r2SCAN+rVV10 gives the etch step *Hf + *OH + HF(g) + H2O(g) → *Hf-F + H2O(g) + H2O(g) (HF turning OH into H2O, with H2O as the proton's relay) on hydroxylated monoclinic HfO2(-111), with 2.3 terminal OH and 2.3 bridging OH per nm² (1.31 nm² cell) a ZPE correction to the coadsorption energy of the two reactant molecules before reaction of 0.22 eV and a zero-point energy correction to the reaction energy, from separated reactants to separated products of 0.00 eV.